{"formula": "Sb2OS2", "sg": "No. 36", "xc": "DFT (PBEsol)", "remark": "without LO-TO splitting", "highest optical phonon frequency at Γ [cm⁻¹]": 462}
{"formula": "V2WFe", "sg": "No. 225", "xc": "SG4", "remark": "without LO-TO splitting", "highest optical phonon frequency at Γ [cm⁻¹]": 277}
{"formula": "HgHI", "sg": "P1", "xc": "PET-OMat-S+D3(BJ) (machine-learned potential)", "remark": "without LO-TO splitting", "highest optical phonon frequency at Γ [cm⁻¹]": 4162}
{"formula": "FeCo5Ga6", "sg": "No. 71", "xc": "DFT (PBEsol)", "remark": "without LO-TO splitting", "highest optical phonon frequency at Γ [cm⁻¹]": 291}
{"formula": "Ca4Zn2Al", "sg": "No. 166", "xc": "PET-MAD-S 1.6 (machine-learned potential)", "remark": "without LO-TO splitting", "highest optical phonon frequency at Γ [cm⁻¹]": 223}
{"formula": "Hf6AuAs2", "sg": "No. 189", "xc": "MACE-MPA-0 (machine-learned potential)", "remark": "without LO-TO splitting", "highest optical phonon frequency at Γ [cm⁻¹]": 179}
{"formula": "Co2PtNi2Al5", "sg": "No. 123", "xc": "DFT (PBEsol)", "remark": "without LO-TO splitting", "highest optical phonon frequency at Γ [cm⁻¹]": 382}
{"formula": "Ag3Cu4", "sg": "R-3m", "xc": "DFT (PBEsol)", "remark": "without LO-TO splitting", "highest optical phonon frequency at Γ [cm⁻¹]": 251}